[HSE06 (partly with r2SCAN force constants) + T-matrix and Boltzmann transport] zinc-blende SiC, Mn interstitial, charge state +2, 5 unpaired electrons, free-carrier scattering neglected, defect concentration 1 × 10²⁰ cm⁻³, T = 300 K, RTA (remark: the same calculation in r2SCAN missed its lab check on dopants that give free carriers; the defect's scattering is probably a little low; leaves out scattering by the defect's spin or reorientation; may not be converged in the phonon mesh): frequency below which phonons carry 50% of the heat = 2.1 THz, phonon mean free path at 50% cumulative thermal conductivity = 2300 nm
[PBEsol (partly with r2SCAN force constants) + T-matrix and Boltzmann transport] GaAs, Zn interstitial, 1 × 10²⁰ cm⁻³ defects in the +1 charge state, 1 unpaired electron each, at 300 K in the relaxation time approximation, excluding scattering by free carriers (remark: the same calculation in r2SCAN missed its lab check on dopants that give free carriers; the defect's scattering is probably a little low; leaves out scattering by the defect's spin or reorientation; from a small supercell, whose images affect the defect strongly): frequency below which phonons carry 50% of the heat = 1.2 THz, phonon mean free path at 50% cumulative thermal conductivity = 220 nm
[r2SCAN + T-matrix and Boltzmann transport] rhombohedral ZnInGaO4 [#160], vanadium-for-Zn substitution, ordered cell, q = +1, 2 unpaired spins, no phonon-electron scattering, n_def = 1e20 cm⁻³, 300 K, BTE-RTA (remark: this method missed its lab check on dopants that give free carriers; the defect's scattering is probably a little low; leaves out scattering by the defect's spin or reorientation; the real, disordered material conducts heat much less well): frequency below which phonons carry 50% of the heat = 1.7 THz, phonon mean free path at 50% cumulative thermal conductivity = 180 nm